DFT results

According to BLYP, orthorhombic Pb<sub>2</sub>SnS<sub>3</sub> (lead tin sulfide) in No. 71 (+0.5% isotropic strain within the (010) plane) has a computed band gap of 0.46 eV.